First-principles data

C4Cl6Ge2O4Ru (space group P21/c) by optB88-vdW (remark: doubtful) -> electron effective mass 3.35 m_e
ytterbium oxysulfide (Yb₂O₂S) (space group P3̄m1, trigonal), at 12 GPa by r2SCAN (remark: 4f levels left out) -> hole mass (harmonic mean over directions) 0.883 m_e
HfSn₂PtS₈ (space group P3m1, trigonal), +3.6% biaxial strain in the (0001) plane by B1WC -> calculated smallest direct gap 2.155 eV, median energy of the optical transitions 5.323 eV
Pd₂Co₃Pt₂Ni (space group I4̄m2, tetragonal), +0.75% biaxial strain in the (100) plane by HSE06 -> magnetic moment 1.15 μB/atom
SrEuAg₂Cu₂Ge₄ (space group C222, orthorhombic) by PBEsol -> density of states within about 0.2 eV of the Fermi level 0.698 states/eV per atom, spin polarisation near the Fermi level 58.14 %, largest spin moment on one atom 6.721 μB
CoNi₃Fe₄ (space group R3m, rhombohedral) by MACE-MPA-0 (machine-learned potential) -> volume 11.6 Å³/atom
MoReGaC (space group P3̄m1, trigonal) by PET-OMat-S (machine-learned potential) -> volume 13.2 Å³/atom
ZrRuCo₄ (space group F4̄3m, cubic), +2% biaxial strain in the (001) plane, other dimensions held by PBEsol (remark: doubtful) -> energy relative to the unstrained cell 14.33 meV/atom